Computed values

[DFT-LDA] hexagonal CoAg(11-20) slab (No. 187), 9.3 Å film: magnetic moment = 0.83 μB/atom
[PBE+D3(BJ)] antifluorite Li2Se (Fm-3m): theoretical band gap = 3.53 eV
[DFT-LDA] monoclinic HfTiSe2Te2 (No. 6): density of states within about 0.2 eV of the Fermi level = 0.323 states/eV per atom
[GGA-PBEsol] trigonal SrSi2(11-20) slab (No. 164), 7.9 Å film: mean distance to the nearest neighbour = 2.689 Å, distance between the film's outermost nuclei = 6.404 Å, shortest distance between two atoms = 2.347 Å